Ru substituting for Al at the coincidence interface of Al-terminated θ-CuAl2(001) with Ti(0001), Γ = 1/1.08 atoms/nm², 3:15 interface supercell, twisted by 15°, Ti lattice strained 0.1% and -3.6%; DFT-r2SCAN (remark: not checked against measurements; an idealized interface, with no sites tried inside the Ti; the partner has distorted; the host has moments that may be an artifact; the interface was relaxed in a higher electronic state; the conductor would break within itself first; the fracture surfaces are metastable); substitutional-solute segregation energy to the CuAl2 fracture surface from bulk CuAl2 (negative for favorable segregation): -0.32 eV
Mn substituting for Al at the coincidence interface of Al-terminated θ-CuAl2(001) with N-terminated WC-type TaN(0001), one solute atom per 1.08 nm², matched at 3:15 surface cells, rotated by 15°, TaN strained by 0.1% and -3.7%; DFT-r2SCAN (remark: not checked against measurements; an idealized interface, with no sites tried inside the TaN; may depend strongly on the coverage; the conductor would break within itself first; the fracture surfaces are metastable); substitutional-solute segregation energy to the CuAl2 fracture surface from bulk CuAl2 (negative for favorable segregation): -0.71 eV